Computed values

1. Ta2O5 (C2/m), -1.5% biaxial strain in the (001) plane: LDA ΔE vs. the undeformed cell 8.538 meV/atom, average in-plane stress (tensile positive) -6.542 GPa
2. defect chalcopyrite cadmium thioaluminate, (110)-plane biaxial strain: -1.2%: PET-MAD-S 1.6 (machine-learned potential) ΔE vs. the undeformed cell 1.693 meV/atom, average in-plane stress (tensile positive) -1.032 GPa
3. monoclinic MgZn$_7$O$_8$ (Pm, monoclinic), ε_[001] = -1.5%, uniaxial: rigid-ion Morse (force field) ΔE vs. the undeformed cell 0.829 meV/atom, uniaxial stress (tension positive) -1.499 GPa
4. orthorhombic W$_3$MoS$_8$ (Pmm2, orthorhombic), (010)-plane biaxial strain: -1.2%: LDA ΔE vs. the undeformed cell 4.808 meV/atom, average in-plane stress (tensile positive) -3.887 GPa
5. orthorhombic W$_2$MoSi$_6$ (C222, orthorhombic), (010)-plane biaxial strain: -3%: PBE ΔE vs. the undeformed cell 40.34 meV/atom, average in-plane stress (tensile positive) -16.51 GPa
6. trigonal In$_9$Al$_2$GaTe$_3$Se$_9$ (P31m, trigonal), (0001)-plane biaxial strain: +1%: MACE-MPA-0+D3(BJ) (machine-learned potential) ΔE vs. the undeformed cell 1.508 meV/atom, average in-plane stress (tensile positive) 0.779 GPa
7. PbSiS3 (R3c, No. 161), -2% uniaxial strain along [0001]: PBEsol ΔE vs. the undeformed cell 0.430 meV/atom, uniaxial stress (tension positive) -0.243 GPa
8. tetragonal KCdSb (P4/nmm, tetragonal), (001)-plane biaxial strain: +2%: PBEsol (remark: doubtful) ΔE vs. the undeformed cell 3.567 meV/atom
9. cubic cadmium telluride, ε_[001] = -0.5%, uniaxial: Stillinger-Weber (force field) ΔE vs. the undeformed cell 0.087 meV/atom, uniaxial stress (tension positive) -0.161 GPa
10. rhombohedral MgZn$_4$O$_5$ (R3m, rhombohedral), +2% (10-10) biaxial strain, out-of-plane dimension fixed: MACE-MPA-0 (machine-learned potential) ΔE vs. the undeformed cell 8.508 meV/atom, average in-plane stress (tensile positive) 5.225 GPa
11. rhombohedral ZrTa$_4$C$_5$ (R-3m, rhombohedral), (0001)-plane biaxial strain: -3%: PET-OMAD-S (machine-learned potential) ΔE vs. the undeformed cell 30.57 meV/atom, average in-plane stress (tensile positive) -15.30 GPa
12. monoclinic SrTiGeO$_5$ (P2$_1$/c, monoclinic), (001)-plane biaxial strain: +1.2%: MACE-MPA-0+D3(BJ) (machine-learned potential) ΔE vs. the undeformed cell 2.503 meV/atom, average in-plane stress (tensile positive) 2.517 GPa
13. BiSbTe3, sheet, +0.75% uniaxial strain in its plane, at right angles to a shortest lattice vector: PBE+D4 ΔE vs. the undeformed cell 0.287 meV/atom, σ$_{2D}$ (uniaxial, tensile positive) 0.408 N/m
14. Ta3Zr2NbN3 (Cm), +1.5% biaxial strain in the (001) plane, other dimensions held: PET-OMat-S (machine-learned potential) ΔE vs. the undeformed cell 9.836 meV/atom, average in-plane stress (tensile positive) 7.096 GPa
15. monoclinic Ti$_4$B$_3$C (Pm, monoclinic), (001)-plane biaxial strain: +0.8%: PET-OMAD-S (machine-learned potential) ΔE vs. the undeformed cell 1.945 meV/atom, average in-plane stress (tensile positive) 3.836 GPa
16. trirutile zinc tantalate, ε_[110] = -1.6%, uniaxial: PET-OMat-S (machine-learned potential) ΔE vs. the undeformed cell 2.883 meV/atom, uniaxial stress (tension positive) -4.913 GPa
17. cubic TlO$_4$Cl (F-43m, cubic), (001)-plane biaxial strain: -1.5%: PBE ΔE vs. the undeformed cell 0.805 meV/atom, average in-plane stress (tensile positive) -0.309 GPa
18. HfNbN2 (P-6m2), +1.5% biaxial strain in the (0001) plane: PET-OMat-S (machine-learned potential) ΔE vs. the undeformed cell 8.754 meV/atom, average in-plane stress (tensile positive) 8.118 GPa
19. kesterite CZTSe (I-4, tetragonal), (001)-plane biaxial strain: +2%: PET-OMat-S+D3(BJ) (machine-learned potential) ΔE vs. the undeformed cell 3.362 meV/atom, average in-plane stress (tensile positive) 1.155 GPa
20. orthorhombic WMoO$_6$ (Cmm2, orthorhombic), ε_[001] = -3%, uniaxial: r2SCAN ΔE vs. the undeformed cell 3.238 meV/atom, uniaxial stress (tension positive) -1.998 GPa
21. AuAg2CuIn12 (Pmm2), +1.6% biaxial strain in the (100) plane, other dimensions held: PBEsol (remark: doubtful) ΔE vs. the undeformed cell 3.780 meV/atom
22. tetragonal MgNiH$_2$ (P4/mmm, tetragonal), (001)-plane biaxial strain: +3%: PBE (remark: doubtful) ΔE vs. the undeformed cell 10.85 meV/atom
23. CuAu-ordered Ga2PAs (P-4m2), -0.5% biaxial strain in the (001) plane: PBE ΔE vs. the undeformed cell 0.496 meV/atom, average in-plane stress (tensile positive) -0.611 GPa
24. 2H-SnS2 (P-3m1), +1.5% shear strain between [11-20] and [1-100]: LDA ΔE vs. the undeformed cell 0.780 meV/atom, shear stress σ$_s$ 0.778 GPa
25. orthorhombic Mn$_2$Fe$_3$Ni$_7$ (Fmmm, orthorhombic), (001)-plane biaxial strain: +1%: MACE-MPA-0 (machine-learned potential) ΔE vs. the undeformed cell 2.728 meV/atom, average in-plane stress (tensile positive) 3.784 GPa
26. stannite-type copper manganese tin sulfide, +3% (110) biaxial strain, out-of-plane dimension fixed: MACE-MPA-0 (machine-learned potential) ΔE vs. the undeformed cell 15.40 meV/atom, average in-plane stress (tensile positive) 3.735 GPa
27. monoclinic NiAl$_7$ (C2/m, monoclinic), (001)-plane biaxial strain: -2.25%: MACE-MPA-0 (machine-learned potential) ΔE vs. the undeformed cell 5.731 meV/atom, average in-plane stress (tensile positive) -2.748 GPa
28. trigonal AlBN$_2$ (P3m1, trigonal), -4.5% (0001) biaxial strain, out-of-plane dimension fixed: PBE ΔE vs. the undeformed cell 70.78 meV/atom, average in-plane stress (tensile positive) -33.13 GPa
29. monoclinic CsLuS$_2$O$_8$ (C2/m, monoclinic), +1.5% (100) biaxial strain, out-of-plane dimension fixed: PBE ΔE vs. the undeformed cell 0.951 meV/atom, average in-plane stress (tensile positive) 0.901 GPa
30. rocksalt titanium mononitride (Fm-3m, cubic), (110)-plane biaxial strain: +1.5%: MEAM (force field) ΔE vs. the undeformed cell 8.437 meV/atom, average in-plane stress (tensile positive) 9.195 GPa
31. ZrSnSSe$_3$, 2D sheet, uniaxial ε = +2.4% along the shortest lattice translation: MACE-MPA-0 (machine-learned potential) ΔE vs. the undeformed cell 3.907 meV/atom, σ$_{2D}$ (uniaxial, tensile positive) 1.198 N/m
32. monoclinic MgZn$_3$O$_4$ (Cm, monoclinic), ε_[001] = +3%, uniaxial: SevenNet-0 (machine-learned potential) ΔE vs. the undeformed cell 3.947 meV/atom, uniaxial stress (tension positive) 3.501 GPa